Calculated properties

Compound  Symmetry  System  Method  Remark  Result
a free-standing (001) film of 6 cation layers cut from θ (C2/m) Al2O3  -  indexed on a 11.8 × 2.9 × 5.6 Å cell, 2×1 cell, with 5 H2O taken up on each face per 34 Å² cell  r2SCAN+rVV10  not checked against measurements  mean bond length in cation plane 1 from each surface, averaged over both sides 1.844 Å; mean bond length in cation plane 2 from each surface, averaged over both sides 1.851 Å; mean bond length in cation plane 3 from each surface, averaged over both sides 1.850 Å
elementary step HCOOH* → HCOO* + H* on CO-covered Ru(0001) with 9.8 preadsorbed CO per nm²  -  slab area 1.02 × 10⁻¹⁴ cm² per cell  r2SCAN+rVV10//rev-vdW-DF2  the same calculation in rev-vdW-DF2 missed its lab check on clean surfaces' barriers  activation energy (E_a) relative to the adsorbed reactant state 0.82 eV; reverse E_a relative to isolated adsorbed products 1.37 eV; ΔE_TS relative to the clean surface (gas-phase reference for both) 0.11 eV
gaseous AsI  -  name: arsenic monoiodide  r2SCAN-D4//ωB97X-D3(BJ)  not checked against measurements  vertical ionization energy 8.51 eV; adiabatic ionization potential 8.49 eV; adiabatic electron affinity E_ea 1.43 eV
H/Si(100)-(2×1) (1 ML, one H per dimer atom)  -  O atom (in CH3O2; bonded to H and C) of reacted HCOOH (turned into CH3O2 (with H from the slab, on Si)), areal coverage of 0.85 per square nanometer  PBEsol ΔSCF on r2SCAN+rVV10 geometries  other products may be lower  O 1s core ionization energy (relative to the vacuum level of the surface with no adsorbate, calibrated using one experimental peak) 537.58 eV
substitutional F at the O site in amorphous InGaZnO4 quenched at 3 K/ps  -  original O coordination: 1 Ga at 1.85 Å, 1 Zn at 1.96 Å, 2 In at 2.16 and 2.38 Å, electron chemical potential at the CBM, referred to half a molecule each of F2 and O2  HISS  a learned potential made the glass; not checked against measurements; one site in one model  defect formation energy, q = +1 0.33 eV
interstitial O in amorphous Ga-Zn oxide (Ga:Zn = 1:5)  -  at a site where it rests at charge 0 as a peroxide ion, with O bonded to Zn at 1.97 Å, Zn at 2.26 Å, Zn at 2.31 Å, Zn at 2.35 Å, and O bonded to Zn at 2.01 Å, Zn at 2.16 Å  hybrid DFT (HSE06)  a learned potential made the glass; not checked against measurements, and a related check on crystals missed; one site in one model  (0/−2) transition level above the valence band 1.51 eV
wurtzite zinc monoxide  P6_3mc, No. 186  lithium interstitial migration, path: the lowest for long-range travel along one line, charge +1  DFT (r2SCAN)  a rival form or path lies close; not checked against measurements  migration barrier at a hydrostatic volumetric strain of -1.5% 0.636 eV; migration barrier at a hydrostatic volumetric strain of +1.5% 0.604 eV; E_m at -2% biaxial (001) in-plane strain 0.720 eV; E_m at +2% biaxial (001) in-plane strain 0.520 eV; hopping barrier at ε = -1% under uniaxial stress σ ∥ [100] 0.633 eV; hopping barrier at ε = +1% under uniaxial stress σ ∥ [100] 0.606 eV
gas-phase dissociation WO2(NMe2)2 → WO(NMe2)2 + O  -  -  PBE0-D3(BJ)//ωB97X-D3(BJ)  not checked against measurements  dissociation energy at 0 K 7.13 eV
alpha-Ga2O3  R-3c  interstitial Mg  r2SCAN with HSE06 band edges  a further charge may be stable; a lower state may be missing  maximum stable charge state, q_max 2 e; lowest value of q among the stable charge states 0.00 e
amorphous Al2O3 on amorphous InGaZn4O7  -  Al atom (bonded to 3 O at 1.72 to 1.77 Å and 1 F at 1.84 Å; bonded to the added F; 0.4 Å into the amorphous InGaZn4O7 from the interface) at an O vacancy with added 2 F (charge 0; 0.9 Å into the amorphous Al2O3 from the interface) in a stack  PBEsol ΔSCF on HSE06 geometries  atoms' shifts narrowly missed their lab check; one small model of the interface; the frozen core made Al's shifts 12% off in test molecules  Al 2p CLS vs. the same atom with the defect absent 0.73 eV; Al 2p initial-state shift referenced to the same atom without the defect 0.66 eV; contribution of final-state screening to the aluminum 2p XPS shift compared with the same atom without the defect 0.07 eV
clean Cu(111) surface  -  C atom (bonded to H and 2 N; C-N 1.32 to 1.34 Å) of intact adsorbed 1,2,4-triazole, areal coverage of 1.14 per square nanometer  RPBE ΔSCF on r2SCAN+rVV10 geometries  not checked against measurements; a charge-transfer final state, so the main line may lie higher  core-level C 1s binding-energy shift (relative to C bonded to H and 2 N in gaseous triazole, 1.32 and 1.34 Å from its heavy neighbours, after adding the adsorbate-free surface's work function) -1.55 eV
the aqueous cleavage of the Si-O bond of Si(NH2)2(OH)-OSiH3 (a cluster model of silicon oxynitride) by HF2⁻  -  3 further explicit waters, etchant at 1 mol/L, associative path  PBE0-D3(BJ)/SMD//B3LYP-D4  this method missed its lab check; probably overstates the barrier, as another protonated group would leave first  Gibbs free energy barrier at 25 °C (largest rise from the reactants or any preceding minimum) 75.1 kJ/mol; log10 of the pseudo-first-order Eyring rate constant per bond in s⁻¹ at 25 °C and 1 mol/L etchant -0.4
isolated neutral Al–Au atom pair  -  lowest-energy electronic solution found, vs. two non-interacting atoms  scalar-relativistic ωB97M-V  not checked against measurements  interatomic potential at 1.2 Å 49.05 eV; interatomic potential at 1.3 Å 30.56 eV; interatomic potential at 1.4 Å 18.67 eV; interatomic potential at 1.5 Å 10.91 eV; interatomic potential at 1.6 Å 5.797 eV; interatomic potential at 1.8 Å 0.172 eV
splitting of adsorbed MoOBr4 into adsorbed MoBr4 and one oxygen adatom on the silicon-terminated (10-11) plane of hexagonal MoSi2  -  -  r2SCAN+rVV10//rev-vdW-DF2  the same calculation in rev-vdW-DF2 missed its lab check; only an estimate, as no saddle converged; further bonds break past the saddle  apparent activation energy relative to the gas-phase reactant -3.47 eV
amorphous Si2N2O (1.7 NH2/nm², 3.4 OH/nm², 3.4 NH/nm²)  -  reaction O-H* + BCl3 → O-BCl2* + HCl, 1.18 nm² of surface per supercell  ωB97M-V//r2SCAN+rVV10  r2SCAN+rVV10 missed its lab check on barriers; a lower path may exist; a proton moves first, over the path's highest saddle; its edge-sharing tetrahedra may be unusually reactive; one patch of a glass that a learned potential made; the slab has a lower form  transition-state energy (relative to the separated reactants, after a proton's move) -1.28 eV; transition-state energy of a proton's move on adsorption (relative to the separated reactants) -0.86 eV
monoclinic hafnium(IV) oxide  P2_1/c, No. 14  yttrium-for-hafnium substitution, -1 charge state, 1 × 10²⁰ defects per cm³, excluding scattering by free carriers, isotropic average  r2SCAN + T-matrix and Boltzmann transport  this method missed its lab check on dopants that give free carriers; the defect's scattering is probably a little low; the host's anharmonic force constants fit less well than usual  κ_lat(200 K) 19.3 W/(m·K); κ_lat(400 K) 9.06 W/(m·K); κ_lat(600 K) 6.13 W/(m·K)
gaseous Nb(OMe)⁻  -  quartet, anion of: methoxoniobium  ωB97X-D3(BJ)  -  Nb-O internuclear distance 1.948 Å
elemental rhodium(111)  Fm-3m, No. 225  assuming the surface does not reconstruct  r2SCAN+rVV10 on rescaled PBEsol geometries  not checked against measurements  surface formation energy 2.62 J/m^2
SiHF* → SiF* + H* on the Si-terminated CoSi2(111) surface  -  -  r2SCAN+rVV10//rev-vdW-DF2  the same calculation in rev-vdW-DF2 missed its lab check  activation energy (E_a) relative to the adsorbed reactant state 1.02 eV
SiO2 on Si0.75Ge0.25(001) pseudomorphic to Si  -  Si atom (bonded to 1 O at 1.66 Å and 3 Si at 2.36 to 2.42 Å; 0.8 Å into the Si0.75Ge0.25 from the interface) in a stack  hybrid DFT (HSE06)  one small model of the interface; the alloy is an ordered stand-in  ground-state Si partial charge from intrinsic atomic orbitals 0.59 e
H-passivated Si0.5Ge0.5(001)-2×1, except at the reaction site, pseudomorphic to Si with −2.0% in-plane strain  -  reaction Ge2H6(g) → GeH3* + GeH3* (dissociative adsorption) at the two atoms of one dimer (bare Ge and bare Ge), slab model with a 2.36 nm² lateral cell  RPBE//r2SCAN+rVV10  not checked against measurements; one random arrangement of the alloy  E_ads of the unreacted molecule (negative = bound) 0.29 eV; reaction energy for the lowest-energy site found, from separated reactants to product -1.18 eV
amorphous In-Ga-Zn oxide (In:Ga:Zn = 2:2:1)  -  Ga atom (neighbours O at 1.83, 1.86, 1.91, 1.94 and 2.19 Å; nearest metal Ga at 2.86 Å), defect-free, quenched sample 4  HSE06 ΔSCF on r2SCAN geometries  not checked against measurements; a learned potential made the glass  gallium 2p core-level binding energy minus its mean value in the film without defects -0.20 eV
tetragonal (P42/nmc) HfO2 with C on 6.25% of the cation sites  -  stress-free, one quasi-random Hf30C2O64 cell  DFT (LDA)  the same calculation in r2SCAN+rVV10 missed its lab check; the tetragonal cell is distorted, and is tetragonal only on average  relative energy (polar Pca2_1 phase = 0) 24.5 meV per formula unit
substitutional Al at a lattice site 4.0 Å below the stepped Mo(321) surface  -  -  BEEF-vdW on rescaled rev-vdW-DF2 geometries  the same calculation in rev-vdW-DF2 missed its lab check on pure metals  ΔE_sub (Al from Al(s), Mo to Mo(s)) -0.53 eV
ring-C6 adsorbed on Ni/Si-terminated NiSi(111)  -  ring-C6: a ring of bare carbon atoms  RPBE//rev-vdW-DF2  the same calculation in rev-vdW-DF2 missed its lab check; the surface itself rearranges  energy of formation from CH4(g) and H2(g) 12.11 eV
single Au atom on suspended h-BN monolayer with a tetravacancy centred on one N whose 6 edge atoms are each terminated by one H  -  -  RPBE on r2SCAN+rVV10 geometries  the same calculation in r2SCAN+rVV10 missed its lab check  −ΔE_ads at the most stable site, relative to the free atom -0.11 eV; ΔE_TS for atom permeation, referenced to the gas-phase atom 1.40 eV; relative energy of the deepest site (zero: adatom on pristine sheet) -0.08 eV; ΔE_TS for passing through the sheet (ref. adatom on pristine sheet) 1.21 eV
Ge dangling bond backed by two Si and one Ge near the interface of SiO2 on relaxed Si0.25Ge0.75(001)  -  0.9 Å into the Si0.25Ge0.75 from interface 1, total charge 0, reaction: Ge-H → bare Ge + H in a nearby bond  HISS  one path at one site in one model; the same calculation in HSE06 missed its lab check  activation energy of the forward reaction 2.48 eV
isolated neutral Li–Pd atom pair  -  lowest-energy electronic solution found, vs. two non-interacting atoms  scalar-relativistic CCSD(T)  not checked against measurements  interatomic potential at 0.35 Å 818.1 eV; interatomic potential at 0.4 Å 572.3 eV; interatomic potential at 0.45 Å 409.4 eV; interatomic potential at 0.5 Å 299.6 eV; interatomic potential at 0.6 Å 170.2 eV; interatomic potential at 0.7 Å 102.0 eV
Cu2HfIn  Fm-3m, No. 225  geometry optimized at the r²SCAN level  r2SCAN + Boltzmann transport with a constant mean free path  not checked against measurements  orbital MR (B ⊥ I, Bλ = 100 T nm, three-axis average) 0.22 %; orbital MR (B ⊥ I, Bλ = 1000 T nm, three-axis average) 11 %; orbital LMR at B × MFP = 100 T nm (mean of three axes) 0.28 %; orbital LMR at B × MFP = 1000 T nm (mean of three axes) 13 %
4H-carborundum  P6_3mc, No. 186  complex of hydrogen in an interstitial position and a carbon antisite on the silicon site, 4H polytype, charge 0, spin 1/2, on the hexagonal site of Si, about Cs symmetry, nucleus: Si with 4 C at 1.88 to 2.00 Å, 3.19 Å from the atom with the most spin  hybrid DFT (HSE06)  -  site spin magnetisation (Voronoi-cell integration) 0.037 electrons; s contribution to the site's PAW-sphere spin magnetisation 0.009 electrons; PAW-sphere p spin population of the atom 0.018 electrons; d-orbital spin population in the atom's PAW sphere 0.001 electrons
diamond-cubic germanium  Fd-3m, No. 227  zinc interstitial migration, path: the lowest for long-range travel, charge +2  DFT (r2SCAN)  this method missed its lab check  migration barrier at a hydrostatic volumetric strain of -1.5% 0.194 eV; migration barrier at a hydrostatic volumetric strain of +1.5% 0.141 eV; migration energy at -2% biaxial strain in the (001) plane for the most favorable orientation 0.219 eV; migration energy at +2% biaxial strain in the (001) plane for the most favorable orientation 0.129 eV; E_m under [110] uniaxial stress at -1% strain (most favourable orientation) 0.175 eV; E_m under [110] uniaxial stress at +1% strain (most favourable orientation) 0.153 eV
the reaction SiCl3I* → SiCl3* + I* on Si-terminated MnP-type RhSi(011) (axes b < a < c)  -  -  RPBE//rev-vdW-DF2  only an estimate, as no saddle converged  apparent activation energy relative to the gas-phase reactant 0.69 eV